Computed values

Task: estimate the r2SCAN meta-GGA result for KSb₂ (No. 12).
Answer: ρ_calc 4.32 g/cm3, signed distance to the hull of all other phases (positive above) -17 meV per atom and cohesive energy Ec 2.38 eV per atom

Task: estimate the HSEsol result for Cu₂SnBr₆ (No. 12).
Answer: magnetization M 0.00 μB/atom

Task: estimate the r2SCAN+U+rVV10 result for MnTaBr₆ (No. 58).
Answer: heat of formation -1.07 eV per atom

Task: estimate the the Bethe-Salpeter equation (on r2SCAN's bands) result for double perovskite Sr₂InTaO₆ (gap: HSE06).
Answer: BSE binding energy of the lowest singlet exciton 1.097 eV, splitting between the lowest singlet and the lowest bright exciton 241 meV and exciton singlet–triplet splitting 283.8 meV